| formula | case | theory | remark | log10(equilibrium coverage) of the molecularly adsorbed species at 250 °C, as a fraction of sites and with reactions neglected |
|---|---|---|---|---|
| a-SiO$_2$ with a surface OH coverage of 4.1 per nm² | tricarbonyl(trimethylenemethane)ruthenium adsorbed on a full inhibitor layer of (3-aminopropyl)triethoxysilane (bound by APTES + H* → SiC7H18NO2* + C2H6O; 1.4 per nm²), less one molecule per cell,, supercell area 1.45 nm², p$_{gas}$ = 10 Pa | transition-state theory on r2SCAN+rVV10 | not checked against measurements; one patch of a glass that a learned potential made; the slab has a lower form; with estimated vibrations | -6.9 |